the thermal Rh ALD recipe on Rh(100) with Rh(HFAC)(CO)2 dosed first and H2O second (doses: 10 Pa for 2 s then 100 Pa for 10 s, with 5 s purges, hfac: hexafluoroacetylacetonate) was studied in a mean-field microkinetic model on r²SCAN+rVV10//rev-vdW-DF2 (worse than guessing on published processes) (remark: this model missed its lab check; the model has no sink for the precursor's carbon, so any that stays limits growth; saturation is unsure, as dense layers rebuild the surface; no growth of Rh, with solid C favoured; that may be false, as this functional puts deposition too far uphill), where its net Rh GPC at 100 °C equals 0.10 atoms/nm².